DFT results

DFT-r2SCAN run on near-interface W_Ga with added H in a-SiO2/a-InGaZnO4 (model 2), 2.5 Å into the amorphous InGaZnO4 from interface 1 (remark: one site in one model; one charge is only metastable; the glass itself may hold the carrier; the passivant doesn't stay bonded at the defect; includes a wider rearrangement of the stack; an unsure charge correction; its depth differs with its charge; the same calculation in HSE06 missed its lab check) finished: E(+4/+3) − E_V, with E_V of amorphous InGaZnO4 = 2.29 eV, E(+4/+2) − E_V, with E_V of amorphous InGaZnO4 = 1.89 eV, E(+2/+1) − E_V, with E_V of amorphous InGaZnO4 = 2.27 eV